DFT results

SiH4 adsorbate on the clean (110) surface of tungsten, 0.88 intact molecules per nm² by vdW-DF2 (remark: partly dissociated, with a bond stretched by over 18%; at best metastable, as a reacted form is lower in r2SCAN+rVV10) → shortest interfacial Si-W bond, adsorbate Si to substrate W 2.58 Å